compound & space group & case & method & mean transverse strain [%] \\
\hline
NbWAl10 & R-3, No. 148 & -1% strain applied along the [0001] axis & r²SCAN & 0.214 \\
In2AlN3 & P-3m1, No. 164 & +2.4% strain applied along the [11-20] axis & PBEsol & -0.596 \\